Calculated properties

According to r2SCAN+rVV10, PdUSe6 (P-1) has a states at Fermi level with spin-orbit coupling of 0.50 per eV per atom.

According to r2SCAN+U, PuTiF₆ (P-1, no. 2) has a sizes of spin moments (with spin-orbit coupling, Pu) of 4.24 μB, a sizes of spin moments (with spin-orbit coupling, Ti) of 0.72 μB and a net spin moment (with spin-orbit coupling) of 5.86 μB per formula unit.

At the r2SCAN+U level, LiMg2MnO4 (I-4m2) shows a net moment of 0.5 μB/atom.

At the r²SCAN level, Ag2Zn3 (C2/m) shows a mean Bader charge (Ag) of -0.24 e and a mean Bader charge (Zn) of 0.16 e.

According to r²SCAN, LaRhSn (Pnma, no. 62) has a states at Fermi level with spin-orbit coupling of 0.29 per eV per atom.

According to r²SCAN, ordered VFe₂Ge₀.₅Si₀.₅ (P4/mmm, no. 123) has a field gradient Vzz (Si) of -0.07 ×10²¹ V/m² and a field gradient's asymmetry (Si) of 0.06.

According to r²SCAN, CaRhIn (P-62m, no. 189) has an energy of formation of -0.6 eV/atom.

At the r2SCAN+rVV10 shifted to the HSE06 gap level, NaSnSbTe₃ (P3m1, no. 156) shows a calculated onset above band gap of 0.20 eV, an onset of direct absorption at 10 per μm of 1.24 eV, a direct absorption at 589 nm of 71 per μm and an efficiency of an ideal solar cell 0.5 μm thick by direct absorption of 22.2 %.

At the r²SCAN level, Ti₂IrPdCu₂Al₂ (P-4m2, no. 115) shows a quadrupole coupling size (Pd) of 11.8 MHz, a highest NQR line (Pd) of 3.55 MHz, a field gradient Vzz (Al) of 0.35 ×10²¹ V/m², a field gradient's asymmetry (Al) of 0.73, a quadrupole coupling size (Al) of 1.24 MHz and a highest NQR line (Al) of 0.343 MHz.

According to r²SCAN, Sn-119 Moessbauer spectrometry of Rh₄Sn₅ (Fmmm, no. 69) has a mean isomer shift against CaSnO3 or SnO2 of 1.95 mm/s.

At the r2SCAN+SOC level, C₈H₄Br₆ (C2/c, no. 15) shows a valence spin splitting of 0.00 meV, a valence spin splitting coefficient α of 0.00 eV Å, a conduction spin splitting of 0.00 meV and a conduction spin splitting coefficient α of 0.00 eV Å.

At the r²SCAN level, Pd₃Cu₂In₂ (C2/m, no. 12) shows a mean Bader basin volume (Pd) of 17.4 Å³, a mean Bader basin volume (Cu) of 12.5 Å³ and a mean Bader basin volume (In) of 15.5 Å³.

At the r²SCAN level, the 99Ru Mössbauer spectrum of Sc3Ru3AlGe2 (P-62m) shows an isomer shift against Ru metal (Ru) of -0.33 mm/s, a quadrupole coupling (Ru) of 0.47 mm/s, a field gradient Vzz (Ru) of 6.01 ×10²¹ V/m² and a field gradient's asymmetry (Ru) of 0.06.

At the r²SCAN level, MgRu₂Sb (Fm-3m, no. 225) shows an energy of formation of -0.2 eV/atom.

According to r²SCAN, Sr₂PdCuAl₄ (Amm2, no. 38) has an energy of formation of -0.5 eV/atom.

According to r²SCAN, Ti₃Rh₂IrGa₃ (P-62m, no. 189) has a states at the Fermi level of 0.39 per eV per atom.